Task: estimate the ωB97M-V/SMD//B3LYP-D4 with no outer waters result for the neutral complex [MoF3(H2O)3] in water (quartet state, octahedral geometry).
Answer: highest occupied molecular orbital (HOMO) energy -7.800 eV, lowest unoccupied molecular orbital (LUMO) energy (state may be diffuse) 0.539 eV, solvation energy ΔE_solv in implicit solvent -286.0 kJ/mol and molecular dipole moment 20.43 D

Task: estimate the transition-state theory on optB88-vdW//r2SCAN+rVV10 result for the reaction HfCp(NMe2)3 → Hf(C5H5)(NMe2)2* + NMe2* (HfCp(NMe2)3 = (cyclopentadienyl)tris(dimethylamido)hafnium) at a full inhibitor layer of butylamine (bound by BuNH2 → C4H10N* + ½ H2; 6.1 per nm²) on clean copper (111) surface (1.48 nm² supercell, gas pressure 10 Pa) (remark: not checked against measurements; a surface atom is drawn up, over an unknown barrier; an inhibitor lifts off the surface, over an unknown barrier; from a constrained structure, not a true saddle; includes a rearrangement of the surface; with estimated vibrations).
Answer: log10[k(250 °C)/s⁻¹] for the adsorbed precursor state reacting -14.8

Q: What does r2SCAN ΔSCF give for interstitial Pt in α-Al2O3 (R-3c) (charge 0, atom: Al with 3 O at 1.73 to 1.83 Å and 1 Pt at 2.20 Å, 2.2 Å from the defect) (remark: such values missed their lab check, which had only other elements)?
A: The Al 2p BE shift vs. pristine crystal is -0.61 eV, the Al 2p initial-state CLS vs. defect-free bulk is -0.26 eV and the screening contribution to the Al 2p binding-energy shift with respect to the pristine crystal is -0.35 eV.

Task: estimate the r²SCAN result for the Σ17 (410)[001] symmetric tilt grain boundary in rock-salt TiN (remark: not checked against measurements).
Answer: specific grain boundary energy 2.145 J m-2 and ΔV/A 1.28 angstrom

Q: What does optB88-vdW//rev-vdW-DF2 give for the reaction cyclo[C(CH2CH3)(SiI)CHCHCHCH]* → cyclo[C(CH2CH3)(Si)CHCHCHCH]* + I* on Si-terminated CoSi2(111) (remark: not checked against measurements)?
A: The ΔE_rxn (species adsorbed separately) is -0.22 eV.

Task: estimate the ωB97M-V//ωB97X-D3(BJ) result for the gas-phase bond fission of Al(GeH3)Cl2 yielding Al(GeH3)Cl + Cl (remark: not checked against measurements).
Answer: energy required to break the bond at T = 0 K 5.02 eV

Task: estimate the r2SCAN+rVV10 result for the reaction Si-O + HF → Si-F + H-O of one molecule with one Si-O bond in P-doped amorphous SiO2 (PSG) with eight Si atoms for every P atom (simulation cell Si32P4O74) (lowest located in a site search for this bond type) (remark: this method missed its lab check on reaction energies; the glass is a bond-switching model).
Answer: ΔEr with respect to the isolated gas molecule and the empty glass host (exothermic if < 0) -1.00 eV

Q: What does GGA-PBEsol give for GB self-diffusion in hcp Ti (along the (10-12)[1-210] symmetric tilt GB) (remark: the same calculation in r2SCAN missed its lab check)?
A: The activation energy for diffusion along [1-210] (including any defect formation energy) is 1.71 eV.